First-principles data

Formula  Space group  Case  Method  Remark  Substitution energy [eV]
AlB2-type TaB2  P6/mmm  Nb substituting for Ta, 1 in 8  optB88-vdW  doubtful: it includes the strain energy of another functional's geometry  -0.15
Ga₁₃Mg₃  No. 38  substitutional Al on the Ga site (site 3 of 7), substitution level 1/26  WC  doubtful: it includes the strain energy of another functional's geometry  0.10
AlMo₆Ti  No. 200  substitutional Si on the Al site, substitution level 1/4  PBEsol  -  -0.42
ordered Mg₀.₂₅Cd₀.₇₅Te  No. 38  substitutional Zn on the Cd site (site 1 of 2), substitution level 1/12  WC  -  0.09
AuLaS₂  No. 7  substitutional Se on the S site (next to 2 Au), substitution level 1/16  optB88-vdW  doubtful: it includes the strain energy of another functional's geometry  0.58
Ba₂P  No. 64  substitutional Sr on the Ba site, substitution level 1/16  SOGGA  doubtful: it includes the strain energy of another functional's geometry  0.03
Cd₃InO₆Sc  No. 160  substitutional Na on the Cd site (site 2 of 3), substitution level 1/12  vdW-DF-C09  doubtful: it includes the strain energy of another functional's geometry  0.63
Ga2AlSb3  P31m  Sn substituting for Sb (next to 4 Ga), 1 in 18  HSE06  doubtful: it includes the strain energy of another functional's geometry  1.05
MoNTa  No. 129  substitutional Nb on the Ta site, substitution level 1/8  PBEsol  -  -0.06
ZB AsIn  -  substitutional Zr on the In site, substitution level 1/27  SevenNet-0+D3(BJ) (machine-learned potential)  -  -0.35
TiAlN  I-4m2  Cr substituting for Ti, 1 in 10  PBEsol  -  1.19
Cu₃SbTe₄  No. 31  substitutional Sn on the Sb site, substitution level 1/4  HSE06  doubtful: it includes the strain energy of another functional's geometry  -0.81